Computed values

Formula & Space group & Theory & Result \\
\hline
La4Ni3Rh & Pmm2 & MS2 & density 7.79 g/cm³; electronic DOS g(E$_F$) 0.72 per eV per atom \\
NaZn2InTe4 & I-42m & r²SCAN+rVV10 & bulk modulus B$_0$ 38 GPa \\
EuYIn & P6$_3$/mmc & DFT-r2SCAN & density 6.53 g/cm³; E$_{compound}$ − E$_{competing}$ phases 9 meV atom⁻¹; cohesion energy 3.38 eV atom⁻¹; electronic DOS g(E$_F$) 0.47 per eV per atom \\
kesterite Cu$_2$BeSnSe$_4$ & - & r²SCAN+rVV10 & net magnetic moment μ 0.00 μB per atom \\